Calculated properties

When Mg2BN2F (space group Imm2) is calculated with r2SCAN meta-GGA, the density ρ is 2.23 g/cm³ and the energy of cohesion is 5.05 eV/atom.
We ran r2SCAN meta-GGA on BaLa2Mn4Si4 (space group I4/mmm) and found that its net magnetic moment μ is 0.00 μB/atom.